DFT results

| crystal | symmetry | functional | result |
|---|---|---|---|
| FeNi | Pnma | DFT (r2SCAN) | Bader partial charge averaged over Fe sites 0.34 e; Bader partial charge averaged over Ni sites -0.34 e |
| LaCrN3 | C2/c | DFT (r2SCAN) | Bader partial charge averaged over La sites 2.04 e; Bader partial charge averaged over Cr sites 1.80 e; Bader partial charge averaged over N sites -1.28 e |
| Ag1 Ni2 Y2 | Cmmm | DFT (r2SCAN) | Bader partial charge averaged over Y sites 1.61 e; Bader partial charge averaged over Ni sites -1.04 e; Bader partial charge averaged over Ag sites -1.14 e |
| Y8As3PS4 | R-3m | DFT (r2SCAN) | Bader partial charge averaged over Y sites 1.79 e; Bader partial charge averaged over As sites -1.94 e; Bader partial charge averaged over P sites -2.05 e; Bader partial charge averaged over S sites -1.62 e |